Simulation summary

[Ce(C₂H₅NO₂)₂(OH)₂(H₂O)₄]²⁺ in aqueous solution, dodecahedral, singlet, ligand bound by 2 carboxyl O, protonated at amine N ×2; ligand, in any protonation state: glycinate | B3LYP-D4/C-PCM with no outer waters | O–H bond length for the most positively charged H: 0.971 Å | ZPVE: 756.3 kJ mol⁻¹ | coordination number of the Ce center: 8
[Sn(C₅H₇O₂)(OH)(H₂O)] species in an aqueous medium, distorted seesaw, singlet, ligand bound by 2 carbonyl O; ligand, in any protonation state: acetylacetonate | B3LYP-D4/C-PCM with no outer waters | O–H bond length for the most positively charged H: 0.970 Å | ZPVE: 384.3 kJ mol⁻¹ | coordination number of the Sn center: 4
[Bi(C₄H₃O₆)(H₂O)₃] species in an aqueous medium, roughly octahedral, singlet, ligand bound by 1 alcohol O and 2 carboxyl O, protonated at alcohol O; ligand, in any protonation state: L-tartrate | B3LYP-D4/C-PCM with no outer waters | O–H bond length for the most positively charged H: 0.972 Å | ZPVE: 393.2 kJ mol⁻¹ | coordination number of the Bi center: 6
aqueous [Sn(SO4)(OH)(H2O)2]⁻, distorted seesaw, singlet, ligand bound by 1 sulfuryl O; ligand, in any protonation state: sulfate | B3LYP-D4/C-PCM with no outer waters | O–H bond length for the most positively charged H: 0.971 Å | ZPVE: 207.3 kJ mol⁻¹ | coordination number of the Sn center: 4
aqueous [Hf(C2H5O2)(OH)(H2O)6]²⁺, dodecahedral, singlet, ligand bound by 1 alcohol O, protonated at alcohol O; ligand, in any protonation state: ethylene glycol | B3LYP-D4/C-PCM with no outer waters | O–H bond length for the most positively charged H: 0.972 Å | ZPVE: 625.4 kJ mol⁻¹ | coordination number of the Hf center: 8
[Ta(C₂H₄O₂)(OH)₄]− in water, distorted octahedral, singlet, ligand bound by 2 alcohol O; ligand, in any protonation state: ethylene glycol | B3LYP-D4/C-PCM with no outer waters | O–H bond length for the most positively charged H: 0.968 Å | ZPVE: 299.9 kJ mol⁻¹ | coordination number of the Ta center: 6
[Ba(H₂O)₉]²⁺ in aqueous solution, tricapped trigonal prismatic, singlet | B3LYP-D4/C-PCM with no outer waters | O–H bond length for the most positively charged H: 0.969 Å | ZPVE: 541.3 kJ mol⁻¹ | harmonic vibrational wavenumber of the in-phase Ba–ligand stretch: 205 1/cm | coordination number of the Ba center: 9
[Mg(C₂H₇O₇P₂)(H₂O)₄]+ in water, octahedral, singlet, ligand bound by 2 phosphoryl O, protonated at alcohol O and phosphoryl O ×3; ligand, in any protonation state: 1-hydroxyethane-1,1-diphosphonate | B3LYP-D4/C-PCM with no outer waters | O–H bond length for the most positively charged H: 0.975 Å | ZPVE: 568.7 kJ mol⁻¹ | coordination number of the Mg center: 6